[DFT (r2SCAN)] Zr7N8 (space group No. 2): product of resistivity and electron mean free path along the least favourable axis = 22.8 ×10⁻¹⁶ Ω m²
[r2SCAN+rVV10] KPd2Bi2 (space group C2/m): product of resistivity and electron mean free path along the least favourable axis = 28.1 ×10⁻¹⁶ Ω m²
[DFT (r2SCAN)] Sn4PdNi3Sr2 (space group No. 115): product of resistivity and electron mean free path along the least favourable axis = 31.5 ×10⁻¹⁶ Ω m²
[DFT (r2SCAN)] FeUAs (space group No. 12): product of resistivity and electron mean free path along the least favourable axis = 665 ×10⁻¹⁶ Ω m²
[DFT (r2SCAN)] Ru2MgSi2 (space group No. 127): product of resistivity and electron mean free path along the least favourable axis = 14.8 ×10⁻¹⁶ Ω m²
[DFT (r2SCAN)] Sn3PtCa (space group No. 107): product of resistivity and electron mean free path along the least favourable axis = 24.9 ×10⁻¹⁶ Ω m²
[DFT (r2SCAN)] Hf4Ge2CN (space group No. 164): product of resistivity and electron mean free path along the least favourable axis = 19.2 ×10⁻¹⁶ Ω m²
[DFT (r2SCAN)] PdIr2La4 (space group No. 12): product of resistivity and electron mean free path along the least favourable axis = 21.8 ×10⁻¹⁶ Ω m²
[DFT (r2SCAN)] Co2TaSc2 (space group No. 71): product of resistivity and electron mean free path along the least favourable axis = 38.3 ×10⁻¹⁶ Ω m²
[DFT (r2SCAN)] Mn2CaB6 (space group No. 71): product of resistivity and electron mean free path along the least favourable axis = 34.5 ×10⁻¹⁶ Ω m²
[DFT (r2SCAN)] InNi4Sr2Ge3 (space group No. 115): product of resistivity and electron mean free path along the least favourable axis = 21.7 ×10⁻¹⁶ Ω m²
[DFT (r2SCAN)] AlPd2Y2 (space group No. 15): product of resistivity and electron mean free path along the least favourable axis = 28.6 ×10⁻¹⁶ Ω m²
[DFT (r2SCAN)] CoPd8 (space group I4/mmm): product of resistivity and electron mean free path along the least favourable axis = 8.61 ×10⁻¹⁶ Ω m², degree of transport spin polarisation = 26 %
[r2SCAN+rVV10] Pd2TaTe3 (space group No. 11): product of resistivity and electron mean free path along the least favourable axis = 193 ×10⁻¹⁶ Ω m²
[DFT (r2SCAN)] Sc2Pt2Au (space group P4/mbm): product of resistivity and electron mean free path along the least favourable axis = 14.9 ×10⁻¹⁶ Ω m²
[DFT (r2SCAN)] LaMnSi2 (space group Pnma): product of resistivity and electron mean free path along the least favourable axis = 55.4 ×10⁻¹⁶ Ω m²
[DFT (r2SCAN)] BaSrPd4In2 (space group P-6m2): product of resistivity and electron mean free path along the least favourable axis = 34.0 ×10⁻¹⁶ Ω m²
[DFT (r2SCAN)] Ir3Pr2Ge5 (space group No. 72): product of resistivity and electron mean free path along the least favourable axis = 34.2 ×10⁻¹⁶ Ω m²
[DFT (r2SCAN)] ZnZr4 (space group No. 87): product of resistivity and electron mean free path along the least favourable axis = 16.8 ×10⁻¹⁶ Ω m², degree of transport spin polarisation = 7 %
[DFT (r2SCAN)] InSc8S4 (space group No. 87): product of resistivity and electron mean free path along the least favourable axis = 58.6 ×10⁻¹⁶ Ω m²
[DFT (r2SCAN)] Mg4ScY3 (space group No. 123): product of resistivity and electron mean free path along the least favourable axis = 17.5 ×10⁻¹⁶ Ω m², degree of transport spin polarisation = 16 %
[DFT (r2SCAN)] MgZr3N (space group Cmcm): product of resistivity and electron mean free path along the least favourable axis = 47.4 ×10⁻¹⁶ Ω m²
[DFT (r2SCAN)] Sn2Rh3Ca (space group No. 191): product of resistivity and electron mean free path along the least favourable axis = 33.0 ×10⁻¹⁶ Ω m²
[DFT (r2SCAN)] NbMgB4 (space group No. 71): product of resistivity and electron mean free path along the least favourable axis = 22.8 ×10⁻¹⁶ Ω m²
[DFT (r2SCAN)] Rh5Co4 (space group No. 139): product of resistivity and electron mean free path along the least favourable axis = 8.70 ×10⁻¹⁶ Ω m², degree of transport spin polarisation = 19 %
[DFT (r2SCAN)] Ir2MoTa (space group No. 123): product of resistivity and electron mean free path along the least favourable axis = 7.29 ×10⁻¹⁶ Ω m²
[DFT (r2SCAN)] In2Ti6S (space group No. 189): product of resistivity and electron mean free path along the least favourable axis = 49.6 ×10⁻¹⁶ Ω m²
[DFT (r2SCAN)] Ag2La2Sr (space group No. 63): product of resistivity and electron mean free path along the least favourable axis = 35.6 ×10⁻¹⁶ Ω m²
[DFT (r2SCAN)] CrGaPtO6 (space group No. 102): product of resistivity and electron mean free path along the least favourable axis = 797 ×10⁻¹⁶ Ω m², degree of transport spin polarisation = 100 %
[DFT (r2SCAN)] SnAu2La2Si (space group No. 156): product of resistivity and electron mean free path along the least favourable axis = 143 ×10⁻¹⁶ Ω m²
[DFT (r2SCAN)] Au4Pd (space group No. 12): product of resistivity and electron mean free path along the least favourable axis = 12.3 ×10⁻¹⁶ Ω m²
[DFT (r2SCAN)] Hf3GeCN (space group No. 164): product of resistivity and electron mean free path along the least favourable axis = 22.2 ×10⁻¹⁶ Ω m²